{"compound": "wurtzite gallium mononitride", "system": "Ge replacing N, spin magnetic moments of 2 and 1 μB in charge states +1 and 0, respectively", "method": "DD-r²SCAN", "remark": "such values missed their lab check", "relaxation energy in charge state +1, from the equilibrium geometry of charge state 0 [eV]": 0.53, "Huang–Rhys factor for lattice relaxation after the charge-state change 0 → +1, evaluated in charge state +1": 13, "ħω_eff, charge state q = +1, along the +1/0 configuration coordinate [meV]": 35, "relaxation energy in charge state 0, from the equilibrium geometry of charge state +1 [eV]": 0.57, "Huang–Rhys factor for lattice relaxation after the charge-state change +1 → 0, evaluated in charge state 0": 13, "ħω_eff, charge state q = 0, along the +1/0 configuration coordinate [meV]": 38}
{"compound": "zinc-blende GaP", "space_group": "F-43m", "system": "vacancy of P next to interstitial H, in its lowest form at each charge", "method": "DD-r²SCAN", "remark": "not checked against measurements", "V_rel (q = +2, E_F = VBM) [Å3]": 10.0, "Ω_rel for q = +2 with E_F at the conduction-band minimum [Å3]": 4.2, "biaxial strain coefficient of the formation energy ((001) plane, tensile strain positive) in charge state +2, Fermi energy at the valence-band maximum [meV/%]": -65, "lowest slope of formation energy vs. tensile strain among defect orientations, uniaxial stress along [110], charge +2, Fermi level at the valence band maximum [meV/%]": -37, "maximum strain derivative of the defect formation energy over orientations, uniaxial tension along [110], charge state +2, Fermi level at the VBM [meV/%]": -26}
{"compound": "dissociation of adsorbed CHC(O)O into adsorbed CC(O)O and H on Ru(10-15)", "method": "harmonic transition-state theory on optB88-vdW//rev-vdW-DF2", "remark": "the same calculation in rev-vdW-DF2 missed its lab check on barriers", "base-10 logarithm of the forward reaction rate constant in s⁻¹ at 200 °C": 10.5, "base-10 logarithm of the forward reaction rate constant in s⁻¹ at 300 °C": 11.0, "base-10 logarithm of the forward reaction rate constant in s⁻¹ at 400 °C": 11.4, "log10 of the backward rate constant in site⁻¹ s⁻¹ at 300 °C and unit coverages": 4.7}
{"compound": "amorphous InGaZnO4 of low density (5.24 g/cm³)", "system": "metal atom (of those within 4 Å) whose 1s level changes most at an O vacancy (charge +2)", "method": "HSE06 on r²SCAN geometries", "remark": "such values missed their lab check; a learned potential made the glass; some sites include a lasting rearrangement of the glass", "site-averaged magnitude of the ⁷¹Ga NMR quadrupolar coupling C_Q (7 such Ga sites) [MHz]": 33.6, "absolute ⁷¹Ga C_Q (lowest of 7 sites where that metal is Ga) [MHz]": 6.9, "⁷¹Ga nuclear quadrupole coupling constant C_Q (largest absolute value, 7 sites with Ga in that position) [MHz]": 64.6, "1σ spread in the absolute ⁷¹Ga quadrupole coupling constant C_Q across 7 sites where the atom is Ga [MHz]": 22.3}
{"compound": "cobalt metal", "space_group": "P63/mmc, hexagonal", "system": "under [10-10] uniaxial compressive stress", "method": "RPBE", "σ_true (compression positive) at compressive strain ε = 0.8% [GPa]": 1.97, "σ_true (compression positive) at compressive strain ε = 2% [GPa]": 5.01, "σ_true (compression positive) at compressive strain ε = 4% [GPa]": 10.1, "σ_true (compression positive) at compressive strain ε = 6% [GPa]": 14.5, "σ_true (compression positive) at compressive strain ε = 7.2% [GPa]": 16.0, "σ_true (compression positive) at compressive strain ε = 7.4% [GPa]": 16.1}
{"compound": "Al2O3 on In-terminated InP(001)", "system": "O atom (bonded to 3 Al at 1.76 to 1.94 Å; 5.8 Å into the amorphous Al2O3 from the interface) in a stack", "method": "HSE06", "remark": "one small model of the interface", "net charge on O from ground-state IAO population analysis [e]": -0.89}
{"compound": "bare C54-TiSi2(001)", "system": "full inhibitor layer of (dimethylamino)trimethylsilane (bound by SiMe3(NMe2) → SiC3H9* + C2H6N*), 1.57 nm² cell, 1.3 molecules per nm²", "method": "r²SCAN+rVV10", "remark": "the slab has a lower form", "electronic work function (eWF) [eV]": 2.90}
{"compound": "amorphous In-Zn oxide (In:Zn = 5:1)", "system": "In atom (neighbours O at 2.06, 2.10, 2.11 and 2.12 Å; H at 2.41 Å; nearest metal In at 3.48 Å; 2.41 Å from the defect) at an O vacancy holding two H (charge +1; as two H on metals; the missing O was bonded to 3 In; nearest metals In at 2.1 Å, In at 2.1 Å, In at 2.2 Å, Zn at 3.3 Å and Zn at 3.4 Å)", "method": "LAK on r²SCAN geometries", "remark": "a learned potential made the glass; the structure isn't a minimum in HSE06; this form is never the stable one in HSE06", "site-projected s spin magnetisation (PAW sphere) [electrons]": -0.004, "l = 1 projected spin population in the atom's PAW augmentation sphere [electrons]": -0.001, "n_d↑ − n_d↓ in the atom's PAW sphere [electrons]": 0.005}
{"compound": "dissociative electron ionisation of an isolated NH2F molecule giving neutral NHF, H⁺ and 2 outgoing electrons", "method": "r²SCAN-D4//ωB97X-D3(BJ)", "remark": "not checked against measurements", "E_th (thermochemical, 0 K) [eV]": 17.21}
{"compound": "Ar–As pair (neutral atoms, isolated)", "system": "pair energy minus the sum of the isolated-atom energies, lowest state found", "method": "scalar-relativistic MP2", "remark": "not checked against measurements", "potential energy of interaction with the atoms 0.4 Å apart [eV]": 2141.7, "potential energy of interaction with the atoms 0.45 Å apart [eV]": 1581.6, "potential energy of interaction with the atoms 0.5 Å apart [eV]": 1158.0, "potential energy of interaction with the atoms 0.6 Å apart [eV]": 633.3, "potential energy of interaction with the atoms 0.7 Å apart [eV]": 378.3, "potential energy of interaction with the atoms 0.8 Å apart [eV]": 243.1}
{"compound": "H-containing amorphous SiOCN (11 at.% H, simulated as Si40O40N18C10H14)", "system": "one NO molecule, lowest-energy site in one cell, centered 3.13 Å from the nearest atom of the pristine glass, shortest contact N–H 2.80 Å", "method": "rev-vdW-DF2 on r²SCAN+rVV10 geometries", "remark": "not checked against measurements; the glass is a bond-switching model; the search can miss sites where the gas takes an electron or reacts", "insertion energy (from the gas phase, negative when bound) [eV]": -0.38}
{"compound": "[Cu(NH2OH)(H2O)3]⁺ cation in water", "system": "roughly seesaw, singlet, ligand bound by 1 amine N, protonated at O on N; ligand, in any protonation state: hydroxylamine", "method": "ωB97M-V/SMD//B3LYP-D4 with no outer waters", "Wiberg index of the copper–amine nitrogen bond": 0.25, "min. Cu–O(aqua) Wiberg bond order (WBO)": 0.04, "largest Cu–water Wiberg bond order": 0.16}